At the transition-state theory on r2SCAN+rVV10 level, a single Pt adatom on Cu(100) under 3% of biaxial compression (remark: not checked against measurements; the prefactor is assumed, and may be tenfold off) shows a rate per path of exchange with a surface atom (25 °C) of 1.1e-05 s⁻¹, a rate per path of exchange with a surface atom (100 °C) of 0.034 s⁻¹, a rate per path of exchange with a surface atom (250 °C) of 320 s⁻¹ and a rate per path of exchange with a surface atom (400 °C) of 51000 s⁻¹.

According to transition-state theory on r2SCAN+rVV10 with RPBE's prefactor, a Mg monomer on Fe(100) (remark: this method missed its lab check on barriers; the prefactor is assumed, and may be tenfold off) has a rate per path of exchange with a surface atom (25 °C) of 0.00052 s⁻¹, a rate per path of exchange with a surface atom (100 °C) of 0.78 s⁻¹, a rate per path of exchange with a surface atom (250 °C) of 3300 s⁻¹ and a rate per path of exchange with a surface atom (400 °C) of 340000 s⁻¹.